[r2SCAN] a-InGaZnO (In:Ga:Zn = 1:3:2), O atom (bonded to 2 Ga and 2 Zn at 1.82 to 2.41 Å), defect-free, quenched sample 2 (remark: such values missed their lab check; a learned potential made the glass): ¹⁷O NMR quadrupolar coupling parameter C_Q = -3.92 MHz, asymmetry parameter η of the electric field gradient tensor = 0.59
[r2SCAN] a-InGaZnO (In:Ga:Zn = 3:1:2), O atom (bonded to 3 In and 1 Zn; 3.75 Å from the defect) at interstitial H (charge +1; as a hydroxyl; nearest metals In at 2.6 Å, In at 2.6 Å, In at 2.7 Å, In at 3.1 Å and In at 3.3 Å) (remark: such values missed their lab check; a learned potential made the glass): ¹⁷O NMR quadrupolar coupling parameter C_Q = -1.51 MHz, asymmetry parameter η of the electric field gradient tensor = 0.78
[LAK on r²SCAN geometries] a-InGaZnO (In:Ga:Zn = 1:1:4), O atom (bonded to 1 In and 3 Zn; 3.70 Å from the defect) at an O vacancy (charge +2; the missing O was bonded to 1 In and 3 Zn; nearest metals In at 1.6 Å, Zn at 2.5 Å, Zn at 2.5 Å, Zn at 2.7 Å and Ga at 3.0 Å) (remark: such values missed their lab check; a learned potential made the glass; the sign means little, as η is near 1): ¹⁷O NMR quadrupolar coupling parameter C_Q = 1.26 MHz
[r2SCAN] amorphous In-Zn oxide (In:Zn = 1:3), O atom (bonded to 1 In and 3 Zn at 1.91 to 2.15 Å), defect-free, quenched sample 2 (remark: such values missed their lab check; a learned potential made the glass; the sign means little, as η is near 1): ¹⁷O NMR quadrupolar coupling parameter C_Q = -1.58 MHz, asymmetry parameter η of the electric field gradient tensor = 0.90
[r2SCAN] amorphous InGaZnO4, O atom (bonded to 2 In and 1 Ga; 3.17 Å from the defect) at interstitial H (charge -1; as a hydroxyl; nearest metals Ga at 2.5 Å, Ga at 2.5 Å, Zn at 2.6 Å, Zn at 3.0 Å and In at 3.3 Å) (remark: such values missed their lab check; a learned potential made the glass; it may ionize in a larger cell; metals trap two of the electrons, and in HSE06 such forms are almost never as stable as charge +1; includes a lasting rearrangement of the glass): ¹⁷O NMR quadrupolar coupling parameter C_Q = 5.64 MHz, asymmetry parameter η of the electric field gradient tensor = 0.50
[HSE06 on r²SCAN geometries] a-InGaZnO (In:Ga:Zn = 10:1:1), O atom (bonded to 3 In at 2.08 to 2.27 Å), defect-free, quenched sample 1 (remark: such values missed their lab check; a learned potential made the glass): ¹⁷O NMR quadrupolar coupling parameter C_Q = -3.05 MHz
[r²SCAN with semicore states] a-InGaZnO (In:Ga:Zn = 4:2:3), O atom (bonded to 4 In at 2.09 to 2.39 Å), defect-free, quenched sample 3 (remark: such values missed their lab check; a learned potential made the glass): ¹⁷O NMR quadrupolar coupling parameter C_Q = 2.01 MHz
[r2SCAN] amorphous In-Ga-Zn oxide (In:Ga:Zn = 5:1:6), O atom (bonded to 3 In and 1 Zn; 3.24 Å from the defect) at an O vacancy holding one H (charge -1; as H on metal; the missing O was bonded to 1 In, 1 Ga and 1 Zn; nearest metals In at 1.7 Å, In at 2.0 Å, In at 2.3 Å, Zn at 2.3 Å and Zn at 3.7 Å) (remark: such values missed their lab check; a learned potential made the glass; the structure isn't a minimum in HSE06; metals trap two of the electrons, and in HSE06 such forms are almost never as stable as charge +1): ¹⁷O NMR quadrupolar coupling parameter C_Q = -2.40 MHz, asymmetry parameter η of the electric field gradient tensor = 0.48
[HSE06 on r²SCAN geometries] amorphous indium gallium oxide with an atomic In:Ga ratio of 3:1, O atom (bonded to 3 In and 1 Ga at 1.93 to 2.29 Å), defect-free, quenched sample 4 (remark: such values missed their lab check; a learned potential made the glass): ¹⁷O NMR quadrupolar coupling parameter C_Q = 2.85 MHz
[r2SCAN] a-InGaZnO (In:Ga:Zn = 3:1:1), O atom (bonded to 2 In and 1 Ga; to 2 In, 1 Ga and 1 Zn without the defect; 2.94 Å from the defect) at an O vacancy (charge 0; the missing O was bonded to 3 In; nearest metals In at 1.7 Å, In at 1.8 Å, In at 2.2 Å, In at 3.2 Å and Ga at 3.6 Å) (remark: such values missed their lab check; a learned potential made the glass; the sign means little, as η is near 1): ¹⁷O NMR quadrupolar coupling parameter C_Q = 3.63 MHz, asymmetry parameter η of the electric field gradient tensor = 0.93
[HSE06 on r²SCAN geometries] a-InGaZnO (In:Ga:Zn = 1:2:1), O atom (bonded to 2 In and 1 Ga; 3.08 Å from the defect) at an O vacancy (charge +2; the missing O was bonded to 1 In and 2 Ga; nearest metals In at 1.8 Å, Ga at 1.9 Å, Ga at 2.2 Å, Ga at 3.5 Å and Zn at 3.7 Å) (remark: such values missed their lab check; a learned potential made the glass; includes a lasting rearrangement of the glass): ¹⁷O NMR quadrupolar coupling parameter C_Q = 3.73 MHz
[r2SCAN] amorphous indium zinc oxide with an atomic In:Zn ratio of 1:1, O atom (bonded to 2 In and 1 Zn; to 3 In and 1 Zn without the defect; 3.63 Å from the defect) at an O vacancy holding one H (charge -1; as H on metal; the missing O was bonded to 2 In and 1 Zn; nearest metals In at 1.6 Å, In at 1.8 Å, Zn at 2.3 Å, In at 3.2 Å and In at 3.3 Å) (remark: such values missed their lab check; a learned potential made the glass; the structure isn't a minimum in HSE06; it may ionize in a larger cell; metals trap two of the electrons, and in HSE06 such forms are almost never as stable as charge +1; the sign means little, as η is near 1): ¹⁷O NMR quadrupolar coupling parameter C_Q = -3.38 MHz, asymmetry parameter η of the electric field gradient tensor = 0.91
[HSE06 on r²SCAN geometries] amorphous indium zinc oxide with an atomic In:Zn ratio of 1:5, O atom (bonded to 4 Zn; 3.41 Å from the defect) at an O vacancy holding two H (charge +2; as one H on metal and a hydroxyl; the missing O was bonded to 3 In; nearest metals In at 2.1 Å, In at 2.2 Å, In at 2.9 Å, Zn at 3.5 Å and In at 3.6 Å) (remark: such values missed their lab check; a learned potential made the glass): ¹⁷O NMR quadrupolar coupling parameter C_Q = -1.32 MHz
[LAK on r²SCAN geometries] a-InGaZnO (In:Ga:Zn = 1:3:6), O atom (bonded to 1 Ga and 3 Zn; 2.61 Å from the defect) at an O vacancy holding one H (charge -1; as H on metal; the missing O was bonded to 2 Ga and 1 Zn; nearest metals Ga at 1.8 Å, Zn at 2.0 Å, Ga at 2.4 Å, Zn at 2.5 Å and Zn at 3.1 Å) (remark: such values missed their lab check; a learned potential made the glass; it may ionize in a larger cell; metals trap two of the electrons, and in HSE06 such forms are almost never as stable as charge +1): ¹⁷O NMR quadrupolar coupling parameter C_Q = 1.77 MHz
[r2SCAN] a-InGaZnO (In:Ga:Zn = 2:3:1), O atom (bonded to 3 Ga and 1 Zn; 3.54 Å from the defect) at an O vacancy holding one H (charge +1; as H on metal; the missing O was bonded to 1 In and 2 Ga; nearest metals Ga at 1.7 Å, In at 2.0 Å, Ga at 2.8 Å, Ga at 2.9 Å and Ga at 3.3 Å) (remark: such values missed their lab check; a learned potential made the glass): ¹⁷O NMR quadrupolar coupling parameter C_Q = -1.64 MHz, asymmetry parameter η of the electric field gradient tensor = 0.69
[r2SCAN] a-InGaZnO (In:Ga:Zn = 2:1:1), O atom (bonded to 1 In, 2 Ga and 1 Zn; 2.48 Å from the defect) at interstitial H (charge -1; as H on metal; nearest metals Ga at 1.7 Å, Ga at 1.7 Å, Ga at 2.8 Å, Ga at 3.1 Å and Zn at 3.3 Å) (remark: such values missed their lab check; a learned potential made the glass; usually not the lowest form at this charge): ¹⁷O NMR quadrupolar coupling parameter C_Q = 4.42 MHz, asymmetry parameter η of the electric field gradient tensor = 0.76